1. rhombohedral NdOF (space group R-3m): DFT-HSE06 calculated energy gap 5.04 eV
2. Zr3O2 (10-11) (space group R-3c), t_film = 13.8 Å: MS-PBEl work function 2.75 eV